DFT results

r2SCAN+rVV10 run on F-terminated amorphous Al2O3 (7.2 F nm⁻²), Cl atom (in Cl3Hf; bonded to Hf; Cl-Hf 2.33 Å) of reacted HfCl4 (split into Cl3Hf (on F and O) and Cl (on Al)), adsorbed at an areal density of 0.90/nm² (remark: one small patch, and a learned potential made the glass; the surface is metastable, as it has a lower form; other products may be lower) finished: height above the adsorbate-free surface's top heavy atom = -0.4 Å
r2SCAN+rVV10 run on Si(100)-2×1 surface saturated with H–Si–Si–OH dimers, all oriented the same way within a row, N atom (bonded to 2 C and Ta; N-C 1.45 Å, N-Ta 2.06 Å; one of 4 alike) of intact adsorbed Ta(NMe2)5, adsorbed at an areal density of 0.85/nm² finished: height above the adsorbate-free surface's top heavy atom = 2.5 Å
r2SCAN+rVV10 run on hydrogen-passivated Si0.5Ge0.5(100)-2×1 surface (one H on each dimer atom), O atom (in C4H12HfO4; bonded to C and Hf; O-C 1.40 Å, O-Hf 1.92 Å; one of 2 alike) of reacted Hf(OMe)4 (inserted into a surface Ge-Si bond), adsorbed at an areal density of 0.82/nm² (remark: one random arrangement of the alloy; other products may be lower) finished: height above the adsorbate-free surface's top heavy atom = 3.7 Å
r2SCAN+rVV10 run on amorphous SiO2 with 4.1 Si-CH3 groups/nm², F atom (in C4F5; bonded to C; F-C 1.30 Å) of reacted hexafluorobutadiene (split into C5H3F5 (with CH3 from the slab, with no bond to the surface) and F (on Si)), adsorbed at an areal density of 0.69/nm² (remark: one small patch, and a learned potential made the glass; other products may be lower) finished: height above the adsorbate-free surface's top heavy atom = -0.5 Å
r2SCAN+rVV10 run on clean m-HfO2(-111), O atom (in ClMoO2; bonded to Mo, and to Hf of the surface; O-Mo 1.76 Å, O-surface Hf 2.29 Å) of the adsorbed product of the step MoO2Cl2 → MoO2Cl* + Cl*, adsorbed at an areal density of 0.76/nm² (remark: the product may have lower forms) finished: height above the adsorbate-free surface's top heavy atom = 0.7 Å
r2SCAN+rVV10 run on clean (0001) surface of ruthenium, C atom (bonded to 3 F and C; C-F 1.35 Å, C-C 1.52 Å) of intact adsorbed hexafluoroacetylacetone (enol), adsorbed at an areal density of 0.99/nm² finished: height above the adsorbate-free surface's top heavy atom = 3.1 Å
r2SCAN+rVV10 run on clean m-ZrO2(-111), O atom (bonded to C, and to Zr of the surface; O-C 1.27 Å, O-surface Zr 2.20 Å) of intact adsorbed Mo(CO)6, adsorbed at an areal density of 0.75/nm² finished: height above the adsorbate-free surface's top heavy atom = 1.3 Å
r2SCAN+rVV10 run on bare amorphous InGaZnO4, F atom (bonded to C; F-C 1.34 Å; one of 3 alike) of intact adsorbed hexafluoroacetylacetone (enol), coverage 0.86 per nm² (remark: one small patch, and a learned potential made the glass; at best metastable, as a reacted form is lower; a bond of the surface opens) finished: height above the adsorbate-free surface's top heavy atom = 2.5 Å
r2SCAN+rVV10 run on bare C54-TiSi2(001), Al atom (in AlCl3; bonded to 3 Cl, and to 2 Si and 2 Ti of the surface) of reacted AlCl3 (inserted into a surface bond), coverage 0.64 per nm² (remark: the thin slab distorts; the surface is metastable, as it has a lower form; other products may be lower) finished: height above the adsorbate-free surface's top heavy atom = 1.3 Å
r2SCAN+rVV10 run on bare (100) face of TiN, F atom (in C4F6; bonded to C; F-C 1.30 Å; one of 2 alike) of reacted octafluorocyclobutane (split into C4F6 (on Ti) and 2 × F (on Ti)), adsorbed at an areal density of 0.86/nm² (remark: other products may be lower) finished: height above the adsorbate-free surface's top heavy atom = 4.6 Å
r2SCAN+rVV10 run on bare Mo(110), C atom (bonded to O and 2 C, and to Mo of the surface; C-O 1.41 Å, C-C 1.47 to 1.51 Å, C-surface Mo 2.22 Å) of intact adsorbed hexafluoroacetylacetone (enol), coverage 0.89 per nm² finished: height above the adsorbate-free surface's top heavy atom = 2.0 Å
r2SCAN+rVV10 run on bare (110) face of RuAl, Ti atom (bonded to 4 I, and to 2 Ru and 2 Al of the surface) of intact adsorbed TiI4, adsorbed at an areal density of 1.00/nm² (remark: partly dissociated, with a bond stretched by over 18%; at best metastable, as a reacted form is lower) finished: height above the adsorbate-free surface's top heavy atom = 2.0 Å
r2SCAN+rVV10 run on clean (111) surface of rhodium, F atom (bonded to C; F-C 1.35 Å; one of 4 alike) of intact adsorbed hexafluorobutadiene, adsorbed at an areal density of 1.01/nm² finished: height above the adsorbate-free surface's top heavy atom = 2.9 Å
r2SCAN+rVV10 run on clean (111) surface of copper, F atom (bonded to Ge, and to Cu of the surface; F-Ge 1.97 Å, F-surface Cu 2.01 Å; one of 2 alike) of intact adsorbed GeF4, adsorbed at an areal density of 1.14/nm² (remark: at best metastable, as a reacted form is lower) finished: height above the adsorbate-free surface's top heavy atom = 2.0 Å
r2SCAN+rVV10 run on clean (111) surface of iridium, Cl atom (bonded to Si, and to Ir of the surface; Cl-Si 2.18 Å, Cl-surface Ir 2.49 Å) of intact adsorbed SiHCl3, adsorbed at an areal density of 0.98/nm² (remark: partly dissociated, with a bond stretched by over 18%; at best metastable, as a reacted form is lower) finished: height above the adsorbate-free surface's top heavy atom = 2.5 Å
r2SCAN+rVV10 run on clean (110) surface of tungsten, C atom (in C5MoO5; bonded to O and Mo, and to 3 W of the surface; C-O 1.39 Å, C-Mo 2.22 Å, C-surface W 2.12 to 2.23 Å) of the adsorbed product of the step Mo(CO)6 → Mo(CO)5* + CO*, adsorbed at an areal density of 0.88/nm² (remark: the product may have lower forms) finished: height above the adsorbate-free surface's top heavy atom = 1.3 Å
r2SCAN+rVV10 run on bare β-Si3N4(0001), N atom (in C9H24HfN3; bonded to 2 C and Hf, and to Si of the surface; N-C 1.50 to 1.51 Å, N-Hf 2.21 Å, N-surface Si 1.96 Å) of the adsorbed product of the step Hf(NEtMe)4 → Hf(NEtMe)3* + NEtMe*, coverage 0.67 per nm² (remark: the surface is metastable, as it has a lower form; the product may have lower forms) finished: height above the adsorbate-free surface's top heavy atom = 1.6 Å
r2SCAN+rVV10 run on adsorbate-free In2O3(111) in the bixbyite structure, Cl atom (in Cl3Hf; bonded to Hf; Cl-Hf 2.32 Å) of the adsorbed product of the step HfCl4 → HfCl3* + Cl*, adsorbed at an areal density of 0.56/nm² (remark: the product may have lower forms) finished: height above the adsorbate-free surface's top heavy atom = 3.0 Å
r2SCAN+rVV10 run on bare (100) face of MgO, N atom (bonded to 2 C and Ti, and to Mg of the surface; N-C 1.46 Å, N-Ti 2.05 Å, N-surface Mg 2.32 Å; one of 2 alike) of intact adsorbed Ti(NMe2)4, adsorbed at an areal density of 0.71/nm² finished: height above the adsorbate-free surface's top heavy atom = 2.5 Å